Calculated properties

compound & space group & case & method & remark & result \\
\hline
Si2N2O & Cmc21 & Be migration by the interstitial mechanism, path: the lowest for long-range travel along one line, charge +2 & r2SCAN & a rival form or path lies close; not checked against measurements & migration barrier at a hydrostatic volumetric strain of -1.5% 0.707 eV; Em at -2% biaxial (001) in-plane strain 0.460 eV; migration barrier Em, uniaxially stressed along [100] to -1% strain 0.962 eV; migration barrier Em, uniaxially stressed along [100] to +1% strain 0.945 eV \\
molybdenum disilicide & I4/mmm & diffusion of interstitial S, fast-diffusion direction, which lies in the (001) plane, H2S/H2 atmosphere at 1 bar per gas, dilute-limit model excluding compound formation & PBEsol + harmonic transition-state theory on rescaled r2SCAN geometries and vibrations & not checked against measurements & log10 permeability in atoms/(m·s) at 100 °C -78.7; log10 permeability in atoms/(m·s) at 400 °C -34.9; log10 permeability in atoms/(m·s) at 800 °C -14.5 \\
thermal ALD of Mo on Mo(111) using Cp2MoH2 followed by O2 & - & doses: 10 Pa for 2 s then 100 Pa for 10 s, with 5 s purges & a mean-field microkinetic model on RPBE//rev-vdW-DF2 (worse than guessing on published processes) & this model missed its lab check; the growth of metal is probably false, as such processes give oxides; the precursor already loosens a ligand as it lands; the model has no sink for the precursor's carbon, so any that stays limits growth; saturation is unsure, as dense layers rebuild the surface; no growth of Mo, with solid Mo4O11 favoured; that may be false, as this functional puts deposition too far uphill & net Mo gain per ALD cycle at a substrate temperature of 100 °C 0.00 atoms/nm²; net Mo gain per ALD cycle at a substrate temperature of 200 °C 0.00 atoms/nm²; net Mo gain per ALD cycle at a substrate temperature of 300 °C 0.00 atoms/nm² \\
Si(100)-(2×1), with one H on each dimer atom & - & gain peak (mostly the symmetric C-H stretch of CH3 bonded to Al) in the infrared difference spectrum (after less before, reacting groups only, field normal to the surface, 20 cm-1 line width) of the step Si-H* + AlMe3 → Si-AlMe2* + CH4, 1.2 nm² cell & r2SCAN+rVV10 & not checked against measurements; the product may have lower forms & IR intensity increase ΔI per cell, as one line of the same peak height 3.7 km/mol \\
GaAs & F-43m & interstitial Cu at the Ga core of the Frank partial of vacancy type, Burgers vector 1/3⟨111⟩, line along ⟨110⟩, fault plane (111), lowest core structure found, one defect per 16.0 Å of line & r2SCAN & this method missed its lab check in Si; includes the potential of a charged line, which depends on the cell & Eb to the dislocation (q = +1, Eb > 0 attractive) 0.72 eV \\
zinc-blende ZnS(110), with one H2S for each top Zn, a third of them split into SH and H & - & band of the rock of SH2 bonded to Zn (mixed with the wag of SH2 bonded to Zn; the lower in wavenumber of 2 such; one mode per cell) at the reacting site after the step S-H* + HfCl4 → S-HfCl3* + HCl, 1.2 nm² cell & rev-vdW-DF2 & the product may have lower forms & harmonic frequency 582 cm⁻¹ \\
a 4-layer stack of GaS in AbbA CaaC BccB CbbC stacking & - & sites lettered from the bottom, anions in capitals & rev-vdW-DF2 with spin-orbit coupling & not checked against measurements & site-averaged electrostatic potential difference φ_2 − φ_1 (layers indexed bottom to top) 23.4 mV; site-averaged electrostatic potential difference φ_3 − φ_2 (layers indexed bottom to top) 16.8 mV; site-averaged electrostatic potential difference φ_4 − φ_3 (layers indexed bottom to top) -7.1 mV \\
gaseous NiF(iPr-amd) & - & name: (N,N'-diisopropylacetamidinato)fluoronickel & binary-encounter-Bethe (BEB) theory on G0W0 levels//ωB97X-D3(BJ) & not checked against measurements & Maxwellian electron-impact ionization rate coefficient at Te = 2 eV 6.1e-16 m³/s; Maxwellian electron-impact ionization rate coefficient at Te = 3 eV 4.9e-15 m³/s; Maxwellian electron-impact ionization rate coefficient at Te = 5 eV 3.3e-14 m³/s; Maxwellian electron-impact ionization rate coefficient at Te = 10 eV 1.8e-13 m³/s \\
the gas-phase dissociation ZnHPh → ZnPh + H & - & - & CCSD(T)//ωB97X-D3(BJ) & not checked against measurements & BDE at 0 K 3.40 eV \\
F-43m phase of BAs with Se-for-As substitution at 3.12% of the As positions (doping level 1.1×10²¹ cm⁻³) & - & periodic neutral impurities, r2SCAN lattice of the undoped host, spin-orbit coupling neglected & TASK on r2SCAN geometries & the same calculation in HSE06 missed its lab check & Fermi level position above the VBM 1.844 eV; optical effective mass of electrons m*_opt 0.365 m_0; bare free-carrier plasmon energy 2.08 eV \\
4H polytype SiC(11-20), adsorbed Br coverage 7.5 nm⁻² on the initially clean surface & - & 1.07 nm² supercell & r2SCAN+rVV10 & this method missed its lab check on level shifts & E_VBM − E_vac for the upper half of the slab -6.38 eV; CBM of the slab's upper half vs. vacuum -4.92 eV \\
a-InGaZnO4 & - & Zn atom (bonded to 4 O; 2.45 Å from the defect) at an O vacancy (charge +2; the missing O was bonded to 1 In, 1 Ga and 2 Zn; nearest metals Zn at 1.9 Å, Ga at 2.0 Å, Zn at 2.4 Å, In at 2.5 Å and Ga at 3.2 Å) & r2SCAN & not checked against measurements; a learned potential made the glass; without the cell's charged background, about 0.2 eV higher per unit of positive charge; with the core hole its sign may differ & Zn 1s BE shift (initial state only) vs. mean Zn BE of the defect-free film 0.06 eV; initial-state Zn 1s core-level shift (CLS) from the same atom's binding energy in the pristine structure -0.06 eV \\